Calculated properties

Sc3MgGa2 (space group No. 123), on the lattice of Sc3ZnGa2 by DFT-PBEsol (remark: without LO-TO splitting) => highest optical phonon frequency at Γ 300 cm-1
Ti4Pt4Si3Ge (space group No. 215) by DFT-PBEsol => formation energy from the elements -0.97 eV/atom
Ba2ZnO2Br2 (space group C2/m) by TPSS (remark: doubtful: it includes the strain energy of another functional's geometry) => formation energy from the elements -2.24 eV/atom
In2Ga4As3Sb3 (space group No. 156) by DFT-HSE06 => computed smallest direct gap 0.162 eV
Fe3Co4Ge (space group P4/mmm), at 2 GPa by LDA (VWN) => D(E) averaged from about 0.2 eV below to about 0.2 eV above E_F 0.919 states/eV per atom, electron spin polarization in an energy window around E_F -58.32 %, maximum spin magnetic moment on a single atom 2.760 μB
WSSe (space group No. 164) by GFN1-xTB (tight binding) => atomic volume 17.9 Å^3/atom
Nb5Mo3 (space group No. 25) by DFT-PBEsol => computed band gap 0.00 eV
MgHgTe2 (space group No. 115) by DFT-HSE06 => computed band gap 1.36 eV